When a-(Zr0.51Ti0.49)O2 is calculated with r2SCAN+rVV10 (remark: a learned potential made the glass; this method failed its lab check; its conductivities tend to be low), the Allen-Feldman thermal conductivity (600 K) is 1.31 W/(m K).
We ran r2SCAN+rVV10 on amorphous Zn80Hf20 oxide (remark: a learned potential made the glass; this method failed its lab check; its conductivities tend to be low) and found that its Allen-Feldman thermal conductivity (600 K) is 0.848 W/(m K).
When a-Al-P-O (cation ratio Al:P = 70:30) is calculated with r2SCAN+rVV10 (remark: a learned potential made the glass; this method failed its lab check; its conductivities tend to be low), the Allen-Feldman thermal conductivity (100 K) is 0.450 W/(m K), the Allen-Feldman thermal conductivity (150 K) is 0.669 W/(m K), the Allen-Feldman thermal conductivity (200 K) is 0.834 W/(m K), the Allen-Feldman thermal conductivity (250 K) is 0.955 W/(m K), the Allen-Feldman thermal conductivity (400 K) is 1.16 W/(m K) and the Allen-Feldman thermal conductivity (500 K) is 1.23 W/(m K).
When amorphous germanium-arsenic-antimony-tellurium (24 at.% Ge, 10 at.% As, 8 at.% Sb and 58 at.% Te) is calculated with r2SCAN+rVV10 (remark: a learned potential made the glass; this method failed its lab check; its conductivities tend to be low), the Allen-Feldman thermal conductivity (600 K) is 0.139 W/(m K).
When a-Zn-W-Ge-O (cation ratio Zn:W:Ge = 67:20:13) is calculated with r2SCAN+rVV10 (remark: a learned potential made the glass; this method failed its lab check; its conductivities tend to be low), the Allen-Feldman thermal conductivity (100 K) is 0.379 W/(m K), the Allen-Feldman thermal conductivity (150 K) is 0.478 W/(m K), the Allen-Feldman thermal conductivity (200 K) is 0.540 W/(m K), the Allen-Feldman thermal conductivity (250 K) is 0.584 W/(m K), the Allen-Feldman thermal conductivity (400 K) is 0.653 W/(m K) and the Allen-Feldman thermal conductivity (500 K) is 0.676 W/(m K).
We ran r2SCAN+rVV10 on a-SiC0.163 (2.503 g/cc) (remark: a learned potential made the glass; this method failed its lab check; its conductivities tend to be low) and found that its Allen-Feldman thermal conductivity (100 K) is 0.417 W/(m K), its Allen-Feldman thermal conductivity (150 K) is 0.570 W/(m K), its Allen-Feldman thermal conductivity (200 K) is 0.662 W/(m K), its Allen-Feldman thermal conductivity (250 K) is 0.717 W/(m K), its Allen-Feldman thermal conductivity (400 K) is 0.792 W/(m K) and its Allen-Feldman thermal conductivity (500 K) is 0.812 W/(m K).
When amorphous In12Ge11Te77 is calculated with r2SCAN+rVV10 (remark: a learned potential made the glass; this method failed its lab check; its conductivities tend to be low), the Allen-Feldman thermal conductivity (600 K) is 0.136 W/(m K).
When amorphous Hf42Ti24Si19Al15 oxide is calculated with r2SCAN+rVV10 (remark: a learned potential made the glass; this method failed its lab check; its conductivities tend to be low), the Allen-Feldman thermal conductivity (100 K) is 0.368 W/(m K), the Allen-Feldman thermal conductivity (150 K) is 0.525 W/(m K), the Allen-Feldman thermal conductivity (200 K) is 0.646 W/(m K), the Allen-Feldman thermal conductivity (250 K) is 0.736 W/(m K), the Allen-Feldman thermal conductivity (400 K) is 0.891 W/(m K) and the Allen-Feldman thermal conductivity (500 K) is 0.942 W/(m K).
We ran r2SCAN+rVV10 on amorphous Si49Al34Mg17 oxide (remark: a learned potential made the glass; this method failed its lab check; its conductivities tend to be low) and found that its Allen-Feldman thermal conductivity (100 K) is 0.490 W/(m K), its Allen-Feldman thermal conductivity (150 K) is 0.715 W/(m K), its Allen-Feldman thermal conductivity (200 K) is 0.874 W/(m K), its Allen-Feldman thermal conductivity (250 K) is 0.989 W/(m K), its Allen-Feldman thermal conductivity (400 K) is 1.18 W/(m K) and its Allen-Feldman thermal conductivity (500 K) is 1.25 W/(m K).
We ran r2SCAN+rVV10 on amorphous Ge/Ga-doped SnO2 (16 cation % Ge and 5 cation % Ga) (remark: a learned potential made the glass; this method failed its lab check; its conductivities tend to be low) and found that its Allen-Feldman thermal conductivity (100 K) is 0.417 W/(m K), its Allen-Feldman thermal conductivity (150 K) is 0.557 W/(m K), its Allen-Feldman thermal conductivity (200 K) is 0.654 W/(m K), its Allen-Feldman thermal conductivity (250 K) is 0.723 W/(m K), its Allen-Feldman thermal conductivity (400 K) is 0.832 W/(m K) and its Allen-Feldman thermal conductivity (500 K) is 0.866 W/(m K).
We ran r2SCAN+rVV10 on amorphous La46Hf31Al23 oxide (remark: a learned potential made the glass; this method failed its lab check; its conductivities tend to be low) and found that its Allen-Feldman thermal conductivity (600 K) is 0.851 W/(m K).
We ran r2SCAN+rVV10 on amorphous antimony-sulfur (57 at.% Sb and 43 at.% S) (remark: a learned potential made the glass; this method failed its lab check; its conductivities tend to be low) and found that its Allen-Feldman thermal conductivity (100 K) is 0.152 W/(m K), its Allen-Feldman thermal conductivity (150 K) is 0.166 W/(m K), its Allen-Feldman thermal conductivity (200 K) is 0.173 W/(m K), its Allen-Feldman thermal conductivity (250 K) is 0.176 W/(m K), its Allen-Feldman thermal conductivity (400 K) is 0.181 W/(m K) and its Allen-Feldman thermal conductivity (500 K) is 0.182 W/(m K).